an O vacancy holding two H in amorphous InGaZnO4 of low density (5.53 g/cm³), Fermi level at the conduction band minimum, against ½O2 and ½H2; HSE06 (relaxed in HSE06) (remark: a learned potential made the glass; not checked against measurements); SD of E_form over sites (charge state +2) 0.42 eV; SD of E_form over sites (charge state 0) 0.43 eV
an O vacancy in amorphous In-Zn oxide (In:Zn = 2:1), Fermi level at the conduction band minimum, against ½O2; DD-PBE0 (remark: a learned potential made the glass; not checked against measurements; some of its traps are shallow in r2SCAN, and may ionise in a larger cell); SD of E_form over sites (charge state 0) 0.42 eV
O vacancy capturing one H in amorphous In-Ga-O (In:Ga = 2:1), Fermi level at the conduction-band minimum, relative to ½O₂ and ½H₂; HSE06 (relaxed in HSE06) (remark: a learned potential made the glass; not checked against measurements); SD of E_form over sites (charge state +1) 0.35 eV
O-site N in amorphous In-Zn mixed oxide ([In]:[Zn] = 5:1), Fermi level at the conduction-band minimum, relative to ½N₂ and ½O₂; HISS (remark: a learned potential made the glass; not checked against measurements, and a related check on crystals missed); SD of E_form over sites (charge state +1) 0.46 eV; SD of E_form over sites (charge state -1) 0.31 eV